Calculated properties

We ran r2SCAN on Sr3SnOSe4 [Pca21] and found that its volume is 27.4 Å³/atom.